Simulation summary

| formula | symmetry | functional | DOS near E$_{F}$ (about ±0.4 eV) [states/eV per atom] |
|---|---|---|---|
| Cu5 Rh3 | #166 | HSE06 | 0.593 |